Computed values

Formula & Symmetry & System & Method & Result \\
\hline
Mg8Au3Bi2 & Cmmm & - & HSE12s & N(E) within ~0.4 eV of E$_{F}$ 0.228 states/eV per atom \\
ditantalum silicide & I4/mcm, No. 140 & - & optB88-vdW & N(E) within ~0.4 eV of E$_{F}$ 0.599 states/eV per atom \\
Y2FeCo3 & P63/mmc & - & optPBE-vdW & N(E) within ~0.4 eV of E$_{F}$ 1.179 states/eV per atom; spin polarization around the Fermi energy -35.63 %; largest on-site spin moment 2.098 Bohr magnetons \\
GePt$_{2}$ & P31m, No. 157 & Sb-for-Pt substitution (10-fold site), on 1 of 18 sublattice sites & BEEF-vdW & N(E) within ~0.4 eV of E$_{F}$ 0.354 states/eV per atom \\
HfNb3V2N6 & P3m1 & Zr substituting for Hf, 1 in 4 & DFT-PBEsol & N(E) within ~0.4 eV of E$_{F}$ 0.341 states/eV per atom \\
Ti2NbSn & P42/mmc & Ge substituting for Sn, 1 in 8 & hybrid DFT (HSE06) & N(E) within ~0.4 eV of E$_{F}$ 0.898 states/eV per atom \\
CrMoN$_{4}$Ta$_{2}$ & P$\bar{6}$m2, No. 187 & vanadium-for-Cr substitution, on 1 of 4 sublattice sites & DFT-PBEsol & N(E) within ~0.4 eV of E$_{F}$ 0.383 states/eV per atom \\
As$_{3}$Ni$_{4}$SnSr$_{2}$ & P$\bar{4}$m2, No. 115 & - & DFT (r2SCAN) & N(E) within ~0.4 eV of E$_{F}$ 0.609 states/eV per atom \\
S$_{5}$Sc$_{6}$Si & C2/m, No. 12 & Ge-for-Si substitution, on 1 of 4 sublattice sites & DFT (r2SCAN) & N(E) within ~0.4 eV of E$_{F}$ 0.431 states/eV per atom \\
L12 Pt$_{3}$Ti & Pm$\bar{3}$m, No. 221 & Pb-for-Pt substitution, on 1 of 24 sublattice sites & HSE03 & N(E) within ~0.4 eV of E$_{F}$ 0.698 states/eV per atom \\
Cr$_{2}$NbW & P4/mmm, No. 123 & neutral vacant Nb site, 32-atom supercell & DFT (r2SCAN) & N(E) within ~0.4 eV of E$_{F}$ 0.816 states/eV per atom \\
Co$_{2}$Si$_{2}$Zr & I4/mmm, No. 139 & - & MS0 & N(E) within ~0.4 eV of E$_{F}$ 0.403 states/eV per atom \\
TaW$_{7}$ & P$\bar{4}$m2, No. 115 & - & hybrid DFT (HSE06) & N(E) within ~0.4 eV of E$_{F}$ 0.406 states/eV per atom \\
AgIn$_{2}$Nb & P4/mmm, No. 123 & neutral vacant Ag site, 32-atom supercell & MS-B86bl & N(E) within ~0.4 eV of E$_{F}$ 0.347 states/eV per atom \\
Cu$_{2}$O$_{3}$Sr & Cmmm, No. 65 & - & hybrid DFT (HSE06) & N(E) within ~0.4 eV of E$_{F}$ 0.243 states/eV per atom \\
Ca$_{2}$Pt$_{9}$Y & C2/m, No. 12 & Hf-for-Ca substitution, on 1 of 6 sublattice sites & r²SCAN+D3(BJ) & N(E) within ~0.4 eV of E$_{F}$ 0.621 states/eV per atom \\
ordered Hf$_{0.6}$Ti$_{0.4}$Se$_{1.8}$Te$_{0.2}$ & P3m1, No. 156 & neutral vacant Hf site (site 1 of 3), 45-atom supercell & rVV10 & N(E) within ~0.4 eV of E$_{F}$ 0.427 states/eV per atom \\
ordered TiNiGe$_{0.75}$Si$_{0.25}$ & Pm, No. 6 & - & hybrid DFT (HSE06) & N(E) within ~0.4 eV of E$_{F}$ 0.228 states/eV per atom \\
Zr3SOSe3Te & Cm & - & r²SCAN+D3(BJ) & N(E) within ~0.4 eV of E$_{F}$ 0.136 states/eV per atom \\
Pd14PtAu18 & C2/m & - & HISS & N(E) within ~0.4 eV of E$_{F}$ 0.343 states/eV per atom \\
Pt3Cu2Al3 & P4mm & - & SOGGA11 & N(E) within ~0.4 eV of E$_{F}$ 0.379 states/eV per atom \\
IrNi$_{2}$Ru$_{4}$ & P3m1, No. 156 & Pt-for-Ru substitution (site 5 of 8), 12.5% Pt doping & DFT (r2SCAN) & N(E) within ~0.4 eV of E$_{F}$ 1.160 states/eV per atom \\
cubic perovskite strontium ferrate(IV) & - & Sc-for-Fe substitution, on 1 of 7 sublattice sites & DFT-PBEsol & N(E) within ~0.4 eV of E$_{F}$ 0.238 states/eV per atom; spin polarization around the Fermi energy -32.83 %; total magnetic moment per cell 19.48 Bohr magnetons; largest on-site spin moment 2.510 Bohr magnetons \\
In$_{5}$Te$_{8}$Zn & C2, No. 5 & - & r²SCAN+D3(BJ) & N(E) within ~0.4 eV of E$_{F}$ 0.410 states/eV per atom \\